Calculated properties

diamond-cubic Ge, Cu interstitial, defect charge of +1 | HSE06 (remark: rough, as an atom is too loosely held to be harmonic; rough, as it relaxed to another structure than r2SCAN's; that move may be an artifact of one k-point) | spring constant for stretching between copper and the closest germanium atom 2.8 eV/Å² | Cu–Ge stretching force constant for the 2nd to 4th nearest Ge atoms 2.2 eV/Å² | Cu–Ge stretching force constant for the 5th to 7th nearest Ge atoms 0.8 eV/Å² | Cu–Ge stretching force constant for the 8th to 10th nearest Ge atoms 0.7 eV/Å²